Simulation summary

At the DFT-PBE level, Ti<sub>2</sub>ZrHfSr<sub>4</sub>O<sub>12</sub> (Pmm2) (remark: doubtful: it includes the strain energy of another functional's geometry) shows a mixing enthalpy with respect to Amm2 Sr<sub>2</sub>HfTiO<sub>6</sub> and Amm2 Sr<sub>2</sub>ZrTiO<sub>6</sub> of 0.088 meV/atom.